First-principles data

## RbKAlF$_5$ (Pmmm), Tl$_{K}$, 1 of 4 replaced
r2SCAN results
computed largest E$_g$ near the Fermi energy: 5.997 eV
computed occupied-unoccupied gap: 5.997 eV

## Si$_2$N$_2$O (disilicon dinitride oxide) (Cmc2$_1$), H$_{O}$, 1 of 12 replaced
r²SCAN+D3(BJ)-ATM results
computed largest E$_g$ near the Fermi energy: 3.140 eV
computed occupied-unoccupied gap: 1.440 eV

## Cu$_2$HgSiS$_4$ (Pmn2$_1$), Zn$_{Hg}$, 1 of 4 replaced
MS0 results
computed largest E$_g$ near the Fermi energy: 0.905 eV
computed occupied-unoccupied gap: 0.905 eV

## TlNbOF$_4$ (C2)
DD-RSH-CAM results
computed largest E$_g$ near the Fermi energy: 6.776 eV
computed occupied-unoccupied gap: 6.776 eV

## Ga$_7$P$_2$As$_2$Sb$_3$ (P1)
LC-ωPBE+SOC results
computed largest E$_g$ near the Fermi energy: 5.080 eV
computed occupied-unoccupied gap: 5.080 eV

## MgZnSi$_2$P$_4$ (I-4), Au$_{Zn}$, 1 of 5 replaced
r²SCAN+rVV10 results
computed largest E$_g$ near the Fermi energy: 0.929 eV
computed occupied-unoccupied gap: 0.046 eV

## benitoite-type BaSi$_4$O$_9$, Li$_{Si}$ (6-fold site), 1 of 8 replaced
HSE12s results
computed largest E$_g$ near the Fermi energy: 4.830 eV
computed occupied-unoccupied gap: 0.000 eV
total spin moment per cell: 3 Bohr magnetons
largest on-site spin moment: 0.413 Bohr magnetons

## Hf2S3Se (P3m1)
evGW0@PBEsol results
computed largest E$_g$ near the Fermi energy: 1.394 eV
computed occupied-unoccupied gap: 1.394 eV

## chalcopyrite ZnSnP2 (I-42d), N substituting for P, 1 in 16
GW (G0W0 from r²SCAN) results
computed largest E$_g$ near the Fermi energy: 0.930 eV
computed occupied-unoccupied gap: 0.930 eV
measured: undoped ZnSnP2 (I-42d): band gap = 1.66 eV

## ordered In$_{0.125}$Al$_{0.875}$N (Pm), C$_{N}$ (site 2 of 8), 1 of 16 replaced
SCAN+rVV10 results
computed largest E$_g$ near the Fermi energy: 2.193 eV
computed occupied-unoccupied gap: 0.000 eV

## ZnInAlO$_4$ (Cmcm)
evGW0@PBEsol results
computed largest E$_g$ near the Fermi energy: 3.551 eV
computed occupied-unoccupied gap: 3.551 eV

## HfGeO4 (C2/c)
r2SCAN results
computed largest E$_g$ near the Fermi energy: 4.950 eV
computed occupied-unoccupied gap: 4.950 eV

## ZrS$_2$Br$_2$, Cl$_{Br}$ in a sheet, dopant: Cl, 6.25%
PBEsol results
computed largest E$_g$ near the Fermi energy: 1.549 eV
computed occupied-unoccupied gap: 1.549 eV

## NiAl2O4 (Imma)
DSH results
computed largest E$_g$ near the Fermi energy: 6.575 eV
computed occupied-unoccupied gap: 6.575 eV
largest on-site spin moment: 1.784 Bohr magnetons
measured: NiAl2O4 (spinel, Fd-3m): optical gap = 3.34 eV (ceramic, 298 K, UV-Vis absorption)

## BH$_3$S (Pmc2$_1$), Se$_{S}$, 1 of 12 replaced
HSE06+D3 results
computed largest E$_g$ near the Fermi energy: 5.961 eV
computed occupied-unoccupied gap: 5.961 eV

## Ba$_2$LaCu$_5$S$_6$ (C2/m), Xe$_{i}^{0}$, 42-atom simulation cell
DD-r²SCANH+SOC results
computed largest E$_g$ near the Fermi energy: 1.687 eV
computed occupied-unoccupied gap: 1.687 eV